We ran r2SCAN on a neutral S-on-Ga antisite (next to 1 Ga, 2 S and 1 Se) in a sheet of Ga2SeS (32-atom cell) and found that its vertical height h between the lowest and highest atoms is 5.106 Å, its avg. 1NN radial relaxation around the defect (+ outward, − inward) is 0.173 Å and its largest displacement of a host atom is 0.574 Å.